Calculated properties

* amorphous InGaZnO4 quenched at 270 K/ps, In atom (bonded to 6 O; 3.88 Å from the defect) at an O vacancy holding two H (charge 0; as two H on metals; the missing O was bonded to 2 Ga and 1 Zn; nearest metals Zn at 1.8 Å, Ga at 2.0 Å, Ga at 2.2 Å, In at 3.6 Å and Zn at 3.7 Å): r²SCAN (remark: such values missed their lab check, which had only other elements; a learned potential made the glass; includes a lasting rearrangement of the glass) ¹¹⁵In C_Q 148 MHz, quadrupole asymmetry parameter η 0.86
* non-crystalline In–Ga–Zn oxide with [In]:[Ga]:[Zn] = 2:2:1, O atom (bonded to 1 Ga and 3 Zn at 1.82 to 2.03 Å), pristine, quenched model 4: HSE06 on r2SCAN geometries (remark: such values missed their lab check; a learned potential made the glass) NQCC C_Q for ¹⁷O -3.05 MHz
* wz-Al0.75Sc0.25N with a cation-site B concentration of 8.33%, (0001) epitaxial film, biaxial strain of +3%, alloy modelled by one Al32Sc12B4N48 SQS, spatially uniform P reversal passing through hexagonal BN-like layers: DFT-LDA spontaneous polarization P_s (half the switched charge along c) 101.8 μC/cm²
* bare (100) face of TiN, (1-ethyl-1,4-cyclohexadiene)(ethylbenzene)ruthenium adsorbed on a full inhibitor layer of trimethoxy(propyl)silane (bound by Si(nPr)(OMe)3 → SiC5H13O2* + CH3O*; 1.7 per nm²), less one molecule per cell,, supercell area 1.78 nm², p_gas = 10 Pa: transition-state theory on optB88-vdW//r2SCAN+rVV10 (remark: not checked against measurements; with estimated vibrations) log10(equilibrium coverage) of the molecularly adsorbed species at 250 °C, as a fraction of sites and with reactions neglected -3.1